At the r2SCAN+rVV10 level, the reaction BuSH → SBu* + H* (by S-H scission, opening one of the surface's Si-N bonds; BuSH = butanethiol) on β-Si3N4(0001) with surface group densities of 6.0 nm⁻² (OH) and 6.0 nm⁻² (NH) (cell footprint 1.50 nm²) (remark: the slab has a lower form) shows a length of the new H-N bond in the product of 1.02 Å and a length of the new S-Si bond in the product of 2.18 Å.

According to r2SCAN+rVV10, the reaction C4H10N* → C4H8 + NH2* at a full inhibitor layer of butylamine (bound by BuNH2 → C4H10N* + ½ H2; 6.1 per nm²) on bare W(110) (1.48 nm² cell) has a length of the new H-N bond in the product of 1.03 Å.

According to r2SCAN+rVV10, the reaction HfCp2Me2 → C12H15Hf* + H* (by C-H scission, with the H going to the surface's N; HfCp2Me2 = bis(cyclopentadienyl)dimethylhafnium) on TiN(100) (clean surface) (cell footprint 1.16 nm²) has a length of the new H-N bond in the product of 1.04 Å.